Simulation summary

calcium mercury tin selenide CaHgSnSe₃ (space group P6̄) by MACE-MPA-0 (machine-learned potential) → elastic constant C11 13.43 GPa, elastic constant C12 25.38 GPa, elastic constant C13 4.75 GPa, elastic constant C33 25.20 GPa, elastic constant C44 3.97 GPa